Computed values

1. La3Cu2Au3 in Cmcm: DFT-r2SCAN states at the Fermi level 0.72 per eV per atom